removal of one chlorine atom from an isolated InHCl molecule to leave InH
functional: B2GP-PLYP-D3(BJ)//ωB97X-D3(BJ)
remark: not checked against measurements
bond dissociation energy at 0 K: 2.66 eV

the gas-phase dissociation SiCl3(OCH2CF3) → SiCl2(OCH2CF3) + Cl
functional: r2SCAN-D4//ωB97X-D3(BJ)
remark: not checked against measurements
bond dissociation energy at 0 K: 4.65 eV

removal of one chlorine atom from an isolated MoSCl4 molecule to leave MoSCl3
functional: B2GP-PLYP-D3(BJ)//ωB97X-D3(BJ)
remark: not checked against measurements
bond dissociation energy at 0 K: 2.46 eV

the gas-phase dissociation CuCl(PMe3) → Cu(PMe3) + Cl
functional: PBE0-D3(BJ)//ωB97X-D3(BJ)
remark: not checked against measurements
bond dissociation energy at 0 K: 5.09 eV

the gas-phase dissociation ZrO(OH) → ZrO + OH
functional: ωB97M-V//ωB97X-D3(BJ)
remark: not checked against measurements; a ground state's spin is unsure; spin-contaminated
bond dissociation energy at 0 K: 5.10 eV

gas-phase dissociation Al(OMe)3 → Al(OMe)2 + OCH3
functional: ωB97M-V//ωB97X-D3(BJ)
remark: not checked against measurements
bond dissociation energy at 0 K: 4.93 eV

gas-phase dissociation TiCpBr → TiBr + Cp
functional: CCSD(T)//ωB97X-D3(BJ)
remark: not checked against measurements
bond dissociation energy at 0 K: 4.92 eV

reaction Ru(OH)4(g) → Ru(OH)3(g) + OH(g)
functional: r2SCAN-D4//ωB97X-D3(BJ)
remark: not checked against measurements
bond dissociation energy at 0 K: 2.99 eV

removal of one hydrogen atom from an isolated MoHCl4 molecule to leave MoCl4
functional: CCSD(T)//ωB97X-D3(BJ)
remark: not checked against measurements
bond dissociation energy at 0 K: 1.34 eV

the gas-phase dissociation nBuOH → CH3CH2CH2CHOH + H, parent molecule: 1-butanol
functional: r2SCAN-D4//ωB97X-D3(BJ)
remark: not checked against measurements
bond dissociation energy at 0 K: 3.77 eV

removal of one chlorine atom from an isolated TaCl3I molecule to leave TaCl2I
functional: B2GP-PLYP-D3(BJ)//ωB97X-D3(BJ)
remark: not checked against measurements; a ground state's spin is unsure
bond dissociation energy at 0 K: 4.53 eV

gas-phase dissociation LaHEt2 → LaHEt + C2H5
functional: CCSD(T)//ωB97X-D3(BJ)
remark: not checked against measurements
bond dissociation energy at 0 K: 2.68 eV